Computed values

Mn2 Pd3 (I4/mmm, #139), (110) facet | r²SCAN | vacuum work function: 4.41 eV
Ag1 Cl4 Cs1 (C2/c, #15) | rev-vdW-DF2 | heat of formation: -1.06 eV per atom
Cu2 Rb1 Se4 Ta1 (Ama2, #40) | HSE06 | theoretical energy band gap: 2.64 eV
betaII-lithium iron silicate | r²SCAN | largest atom-resolved magnetic moment: 3.26 μB | J_s: 0.00 T | energy of the lowest non-ferromagnetic order relative to the ferromagnetic state: -7 meV per magnetic atom
As1 Cu3 S3 Se1 (Cm, #8) | r²SCAN | shear modulus of elasticity: 33 GPa | Young's modulus: 86 GPa
Ba2 O6 Te1 Zn1 (Fm-3m, #225) | r2SCAN0, of the electrons alone, at long wavelengths | n_max − n_min: 0.000 | index of refraction (n): 1.938
antiperovskite lithium oxybromide | r²SCAN | theoretical energy band gap: 5.14 eV
KAlTe2 (I4/mcm) | AMSET without the carriers' screening of phonons (r2SCAN's bands fitted to HSE06's, with spin-orbit coupling) | AMSET-calculated hole mobility μ_h at 600 K: 7 cm² V⁻¹ s⁻¹ | maximum p-type power factor at 600 K from AMSET: 10.1 μW/(cm K²) | Seebeck coefficient calculated with AMSET at 600 K and a hole concentration of 10¹⁹ cm⁻³: 472 uV/K | maximum p-type thermoelectric figure of merit at 600 K (assumed κ_L): 0.46 | hole mobility μ_h at 600 K along the second-highest-mobility axis (AMSET): 7 cm² V⁻¹ s⁻¹ | intrinsic hole–polar-phonon scattering rate at 600 K: 236.7 per ps
Hf1 Mo1 N1 (P4/nmm, #129) | phonons alone in r2SCAN, at 300 K | electron λ_mfp (300 K, r2SCAN): 9.1 nm
Nd2Mo3O12 (C2/c) | HSE06 | theoretical density: 5.11 g/cm³ | E_compound − E_competing phases: 21 meV per atom; vs measured: density 5.14 g/cm³
Ge2 Hg1 Mg1 P4 (I-4, #82), (123) facet | r²SCAN (remark: may be polar) | γ_surf: 0.82 J/m²
anhydrite III (calcium sulfate) (P6_222, #180) | DD-r2SCANH | bandgap difference (lowest direct − fundamental, DD-r2SCANH): 0.00 eV
Nb8 O14 Ra1 (Pbam, #55) | Boltzmann equation in r2SCAN | off-diagonal share of the lattice thermal conductivity at 300 K from r2SCAN Boltzmann transport: 7.29 % | highest-to-lowest directional ratio of lattice thermal conductivity κ_l at 300 K obtained by solving the BTE with r2SCAN force constants: 1.40 | minimum over directions of the lattice thermal conductivity κ_l at 300 K from r2SCAN Boltzmann transport: 5.23 W/(m·K) | mean relative phonon linewidth at 300 K (BTE, r2SCAN): 1.29 % | orientation-averaged phonon thermal conductivity at 300 K from r²SCAN Boltzmann transport calculations: 6.10 W/(m·K)
N1 O1 Ti4 (P2/m, #10) | phonons alone in r2SCAN, at 300 K | electron λ_mfp (300 K, r2SCAN): 4.3 nm
La3Nb2N6 (I4/mmm) | optB86b-vdW | theoretical energy band gap: 0.00 eV
Ga2 Mg3 S6 (R3, #146) | r²SCAN | LTC in the direction of easiest heat flow at 300 K from the phonon Boltzmann equation at the r2SCAN level: 6.23 W/(m·K)
magnesium metaborate (C2/c, #15), temperature: 300 | Boltzmann equation in PET-MAD, on a structure that the potential relaxed and DFT didn't | relative coherence contribution to the lattice thermal conductivity at 300 K (BTE, machine-learned potential): 3.00 % | fraction of the scattering of heat-carrying phonons arising from four-phonon (4ph) processes at 300 K in a Boltzmann transport calculation with a machine learning interatomic potential (MLIP): 8.0 % | κ-weighted median phonon MFP (MLIP, BTE, 300 K): 24.8 nm | κ_lat (a axis, 300 K, MLIP-BTE): 13.48 W/(m·K) | MLIP-based phonon thermal conductivity in the b direction at 300 K from Boltzmann transport theory: 16.79 W/(m·K) | κ_L,c(300 K) from MLIP + phonon BTE: 26.28 W/(m·K)
CuAu-I-type MnPd | r²SCAN | bulk modulus K: 143 GPa
ordered Mg0.75Zn0.25Te (I-42m, #121), temperature: 300 | Boltzmann equation in r2SCAN+rVV10 | orientation-averaged phonon thermal conductivity at 300 K from r²SCAN Boltzmann transport calculations: 11.06 W/(m·K) | minimum over directions of the lattice thermal conductivity κ_l at 300 K from r2SCAN Boltzmann transport: 10.89 W/(m·K) | highest-to-lowest directional ratio of lattice thermal conductivity κ_l at 300 K obtained by solving the BTE with r2SCAN force constants: 1.02 | mean relative phonon linewidth at 300 K (BTE, r2SCAN): 0.96 % | off-diagonal share of the lattice thermal conductivity at 300 K from r2SCAN Boltzmann transport: 0.87 %
Ag1 Cd1 In1 Po3 (Cm, #8) | r2SCAN+rVV10 | mean atomic volume: 37.0 A^3/atom
CaPo (Fm-3m) | a fit to the RPA's screening (on r2SCAN's bands) | inverse range of the dielectric screening: 1.15 Å⁻¹
Bi2 Br1 O4 Pr1 (P4/mmm, #123) | HSE06 (remark: 4f levels left out) | theoretical smallest direct gap: 2.75 eV
Cs1 Hg4 Na6 (P4/mmm, #123) | r²SCAN | heat of formation: -0.16 eV per atom
Ni1 Si2 Sm3 (Pnma, #62) | r2SCAN, from the optical spectrum | conduction-electron plasma energy: 1.38 eV